First-principles data

compound  space group  system  theory  remark  γ_surf [J/m2]
gupeiite (Fe3Si)  -  (110) face, d_slab = 3.9 Å  PET-OMat-S (machine-learned potential)  -  2.17
MoPt2(001) surface  No. 71  d_slab = 16.5 Å  MEAM (force field)  -  2.65
rock salt TiN(001) surface  No. 225  d_slab = 8.5 Å  LDA (VWN)  doubtful: it includes the strain energy of another functional's geometry  1.81
LiAgF4(001) surface  No. 14  d_slab = 8.1 Å  rev-vdW-DF2  doubtful: it includes the strain energy of another functional's geometry  0.32
GaB2N2As(010) surface  No. 8  d_slab = 4.5 Å  PET-MAD-S 1.6+D3(BJ) (machine-learned potential)  -  0.79
CaMnSn(100) surface  No. 129  d_slab = 11.1 Å  DFT (PBEsol)  not the ground state  0.98
ordered Mg0.5Zn0.5O(001) surface  No. 141  d_slab = 10.6 Å  rigid-ion Morse (force field)  -  1.06
ordered Sc0.75Al0.25N(11-20) surface  No. 166  d_slab = 7.7 Å  DFT (PBEsol)  -  2.91